Task: estimate the PET-OMat-S (machine-learned potential) result for Zn2Ca2O2SeTe (space group P3m1).
Answer: average volume per atom 20.6 A^3/atom

Task: estimate the HSE06+D3 result for AlSCl (space group P3m1).
Answer: average volume per atom 24.0 A^3/atom

Task: estimate the GGA-PBEsol result for Al9PtMoW (space group P312).
Answer: average volume per atom 15.0 A^3/atom

Q: What does r2SCAN+D3(BJ) give for ThCdBr6 (space group C2/m)?
A: The average volume per atom is 33.7 A^3/atom.

Task: estimate the GAM result for HgCd2BeTe4 (space group I-42m).
Answer: average volume per atom 34.4 A^3/atom

Task: estimate the GGA-PBEsol result for AlGaIn2P4 (space group Pm) (ε_[010] = -1%, uniaxial).
Answer: average volume per atom 22.7 A^3/atom

Q: What does OFR2 give for BiPb2Sr (space group P4/mmm) (+0.8% isotropic strain within the (110) plane)?
A: The average volume per atom is 31.1 A^3/atom.

Task: estimate the GGA-PBEsol result for GaNiO3 (space group P6_3/mmc).
Answer: average volume per atom 9.9 A^3/atom